When a free-standing (111) film of 5 cation layers cut from monoclinic (P21/c) Hf0.5Zr0.5O2 (Hf and Zr in alternate planes, with 6 H2O taken up on each face per 49 Å² cell) is calculated with r²SCAN on r²SCAN+rVV10 geometries (remark: not checked against measurements), the energy above the monoclinic bulk (space group P21/c), with H₂O referenced to the free molecule at 0 K is -193.3 meV per cation.
We ran PBEsol on r²SCAN+rVV10 geometries on a slab model of the tetragonal HfO₂ (101) surface (P42/nmc, free-standing, 5 cation layers) (indexed on a 3.6 × 3.6 × 5.2 Å cell, with 3 H2O taken up on each face per 45 Å² cell) (remark: not checked against measurements; it may have no barrier to the lower form; only metastable) and found that its energy above the monoclinic bulk (space group P21/c), with H₂O referenced to the free molecule at 0 K is 111.0 meV per cation.
We ran LDA on r²SCAN+rVV10 geometries on a slab model of the orthorhombic Pca21 ZrO₂ (110) surface (free-standing, 8 cation layers) (polar axis c, with 2 H2O taken up on each face per 37 Å² cell) (remark: not checked against measurements) and found that its energy above the monoclinic bulk (space group P21/c), with H₂O referenced to the free molecule at 0 K is 35.4 meV per cation and its energy of the uncleaved crystal above the bulk monoclinic phase (space group P21/c) is 40.1 meV per cation.